diffusion Monte Carlo on cohesion (with LDA's fixed nodes) run on S1 Se1 Si1 [C2/m] finished: DMC cohesive energy = 4.02 eV per atom
r2SCAN meta-GGA run on Hf1 N5 Ti5 (101) [C2/m] finished: WF = 2.81 eV
r2SCAN meta-GGA run on Ir4ZnAl3 [Pmmm] finished: magnetic moment = 0.00 μB/atom
HSE06 hybrid DFT run on Ba1 Br3 Cs1 [R3c] finished: calculated smallest direct gap = 5.64 eV, calculated band gap with SOC = 5.50 eV
r²SCAN+rVV10 run on AlB2-type BaGa2 [P6/mmm] finished: E_form = -0.58 eV per atom
r²SCAN+rVV10 run on Ca5O4(OH)2 [P-3m1] finished: magnetic moment = 0.00 μB/atom
r2SCAN meta-GGA run on Pd1 Ti2 V1 [Fm-3m] finished: volume = 15.4 Å³/atom
AFQMC on the volume (with the RPA's size correction and r²SCAN's curve) run on CaYAlO4 (CALYO) [I4mm] finished: auxiliary-field QMC bulk modulus B = 180.1 GPa, AFQMC atomic volume = 11.22 Å³/atom
r2SCAN meta-GGA run on Ag1 F4 Li1 [C2/c] finished: volume = 12.0 Å³/atom
OFR2 run on Ta4AlC3 MAX phase finished: elastic shear modulus = 154 GPa, Young's modulus = 383 GPa [expt.: shear modulus = 132 GPa (β, 413 MAX phase), Young's modulus = 324 GPa (β, 413 MAX phase)]
r²SCAN, Reuss's bound at 300 K run on In2 P1 Sb1 [I-42d] finished: B_R (300 K, r2SCAN) = 53.1 GPa
HSE06 hybrid DFT run on Be2 K2 Na4 O5 [P42/mnm] finished: calculated E_g = 4.14 eV